Calculated properties

scheelite-type zirconium orthogermanate was studied in a photodiode's simulation (drift-diffusion, with HSE06's gap and AMSET on r²SCAN's bands), where its photodiode f_3dB equals 2.92 GHz, its efficiency-bandwidth product equals 2.92 GHz, its saturation photocurrent per unit area equals 416.1 A/cm² and its quantum efficiency η at λ = 193 nm equals 100 %.

Within a photodiode's simulation (drift-diffusion, with HSE06's gap and AMSET on r²SCAN's bands), Sr₂P₂S₆ in P2₁/c, monoclinic is found to have a photodiode f_3dB of 1.33 GHz, an efficiency-bandwidth product of 1.33 GHz, a saturation photocurrent per unit area of 127.7 A/cm² and a quantum efficiency η at λ = 213 nm of 100 %.